Calculated properties

GGA-PBEsol gives N substituting for O in UOTe (P4/nmm) (1 in 8) a DOS within ~0.4 eV of E_F of 1.666 states/eV per atom, a spin polarization near E_F of 90.42 %, a total magnetic moment per cell of 14.97 Bohr magnetons and a maximum site-projected spin moment of 1.622 Bohr magnetons.

GGA-PBEsol predicts that a neutral Al monovacancy (site 1 of 3) in Sr2CaAg2Al7 (C2/m) (36 atoms per supercell) has a DOS within ~0.4 eV of E_F of 0.444 states/eV per atom.